DFT (PBEsol) gives Cr3GaN (Cmcm) (remark: doubtful) a density of states within about 0.2 eV of the Fermi level of 0.990 states/eV per atom, a spin polarisation near the Fermi level of -9.79 %, a shear modulus (Hill average) of 95.85 GPa, a Young's modulus (Hill average) of 239.7 GPa, a largest spin moment on one atom of 0.773 μB and a Poisson's ratio (Hill average) of 0.250.
MVS predicts that Cr3Fe (Cmcm) (-2.4% biaxial strain in the (001) plane, other dimensions held) (remark: doubtful: the cells may be in different spin or electronic states, so their differences needn't come from the stated change) has a density of states within about 0.2 eV of the Fermi level of 0.864 states/eV per atom.
DFT (r2SCAN) predicts that Ni5Mn3 (I4/mmm, #139) has a density of states within about 0.2 eV of the Fermi level of 0.864 states/eV per atom, a spin polarisation near the Fermi level of -64.49 % and a largest spin moment on one atom of 3.771 μB.
DFT (PBEsol) gives MnCoAl2 (P4/mmm, #123) a density of states within about 0.2 eV of the Fermi level of 0.693 states/eV per atom, a mean Fermi velocity of 2.875 10⁵ m/s, a spin polarisation near the Fermi level of -66.23 %, a largest spin moment on one atom of 1.620 μB, a magnetocrystalline anisotropy (positive for an easy axis) of -0.059 meV/atom and a magnetocrystalline anisotropy per volume (positive for an easy axis) of -0.806 MJ/m³.